Simulation summary

- (010)-oriented AgIIn₂Te₃ surface (Cm, No. 8), thickness t = 8.9 Å: HSE06 EA 4.04 eV
- (001)-oriented Ir₆Ti₅Zn surface (Immm, No. 71), thickness t = 12.3 Å: r²SCAN+D3(BJ)-ATM WF 4.66 eV